Crystal & Symmetry & Case & Method & Remark & Result \\
\hline
gas-phase dissociative ionization e⁻ + GaH2(NMe3) → GaH2 + NMe3⁺ + 2 e⁻ & - & - & PBE0-D3(BJ)//ωB97X-D3(BJ) & not checked against measurements & thermochemical reaction threshold ΔE(0 K) 8.47 eV \\
4H-carborundum & P6$_{3}$mc & Li$_{\mathrm{Si}}$ defect, Wyckoff 2a site, 4-fold coordinated by C, mean neighbour distance 1.88 Å & DD-RSH-CAM & a charge may not be stable & zero-phonon line energy E$_{ZPL}$ for capture of a hole by the defect with charge -2 1.67 eV; relaxation energy for hole capture in charge state -2 0.37 eV; average phonon energy for hole capture in charge state -2 77 meV; lower bound on the HR factor for hole capture at charge -2 4.8; classical activation energy for non-radiative capture of a hole by the defect with charge -2 1.15 eV; emission peak energy for radiative hole capture in charge state -2 1.30 eV \\
Cl-covered Cu(111) (4.6 Cl atoms per nm² on the terrace) & - & etch step *CuCl + *Cl → CuCl2(g) (the Cu is an adatom, and takes Cl from the terrace), simulation cell with a 0.88 nm² cross-section parallel to the surface & transition-state theory on r²SCAN+rVV10 & not checked against measurements; the products lie above the transition state & log10 k for crossing the barrier at 25 °C (k in s⁻¹) 11.0; log10 k for crossing the barrier at 250 °C (k in s⁻¹) 11.7; log10 k for crossing the barrier at 600 °C (k in s⁻¹) 12.1 \\
the gas-phase reaction Ge(NMe2)4 → GeH(NMe2)3 + MeN=CH2 & - & - & transition-state theory on ωB97M(2)//PBE0-D3(BJ) & not checked against measurements & log10 of the first-order rate coefficient at the high-pressure limit, in s⁻¹, at 200 °C -20.8; log10 of the first-order rate coefficient at the high-pressure limit, in s⁻¹, at 300 °C -14.7; log10 of the first-order rate coefficient at the high-pressure limit, in s⁻¹, at 400 °C -10.4 \\
silanol-terminated SiO$_{2}$(101) in the α-cristobalite structure, α$_{OH}$ = 4.9 OH/nm² (single silanols only) & - & reaction O-InMe2* + H2O → O-InMe(OH)* + CH4 (co-reactant's ligand exchange; following O-H* + InMe3 → O-InMe2* + CH4; the grafted In is bonded to one O and one OH of the surface), cell cross-section 1.63 nm² parallel to the surface & RPBE//r²SCAN+rVV10 & r2SCAN+rVV10 missed its lab check on barriers & activation barrier relative to the adsorbed state 1.21 eV; apparent barrier referenced to separated reactants 0.82 eV; backward barrier from the adsorbed products 1.66 eV \\
Ta in place of one Ru atom 4.2 Å below the Ru(0001) surface & - & - & rev-vdW-DF2 & - & vertical position of Ta above the clean surface's outermost atoms -4.18 angstrom; off-site displacement of Ta 0.01 angstrom; shortest Ta–Ru distance 2.69 angstrom; AIM atomic charge q_Ta 1.22 e; maximum host-atom displacement 0.06 angstrom \\
clean NiSi(010) slab (Miller indices referred to the Pnma cell with b shortest) & - & O atom (bonded to Mo, and to Si of the surface) of intact adsorbed MoOCl4, adsorption density 0.89 nm⁻² & r²SCAN ΔSCF on r²SCAN+rVV10 geometries & its lab check passed, but had no case like this; the thin slab distorts; the surface is metastable, as it has a lower form; at best metastable, as a reacted form is lower & Fermi-referenced O 1s XPS binding energy calibrated to a single measured peak 530.57 eV \\
amorphous Ga$_{2}$O$_{3}$ & - & Ga atom (neighbours O at 1.84, 1.85, 1.86 and 1.87 Å; nearest metal Ga at 2.93 Å; 2.75 Å from the defect) at interstitial H (charge 0; as H on metal; nearest metals Ga at 1.8 Å, Ga at 2.3 Å, Ga at 2.7 Å, Ga at 3.0 Å and Ga at 3.0 Å) & LAK on r²SCAN geometries & a learned potential made the glass; this form is never the stable one in HSE06 & N$_{s}$↑ − N$_{s}$↓ in the atom's PAW sphere -0.004 electrons; atomic p spin population (PAW sphere) -0.005 electrons; on-site d spin population (PAW sphere) 0.002 electrons \\
single adsorbed W atom on W(110) surface-alloyed with Pd to 25% of the top layer & - & - & r²SCAN+rVV10 & the added element's arrangement is assumed & energy change for site exchange with a surface atom -2.324 eV \\
diamond cubic Si & Fd-3m & N on Si's site next to a vacancy of Si, in the lowest form on its migration path & DD-r²SCAN & the same calculation in r2SCAN missed its lab check & V$_{rel}$ (q = 0) -32.9 Å3 \\
surface-bound SiN(CH$_{3}$)$_{2}$ on (10$\bar{1}$1)-oriented hexagonal MoSi$_{2}$ with silicon termination & - & - & rev-vdW-DF2 & - & shortest Si–Mo bond length between adsorbate and surface 2.48 angstrom; shortest Si-Si bond length at the adsorbate/surface interface 2.62 angstrom; intra-adsorbate C–N bond length 1.46 angstrom; intra-adsorbate N–Si bond length 1.71 angstrom \\
Ta(CH$_{3}$O)$_{2}$(NH)* decomposition to Ta(CH$_{3}$O)(NH)* and CH$_{3}$O* over the N-terminated (10$\bar{1}$1) facet of epsilon-TaN & - & - & optB88-vdW//rev-vdW-DF2 & this method puts whole depositions too far uphill & ΔE$_{rxn}$ (species adsorbed separately) 0.18 eV \\